GGA-PBEsol run on Hf8C5 in R-3m, N substituting for C (site 3 of 3), 1 in 10 finished: substitutional energy = -2.2 eV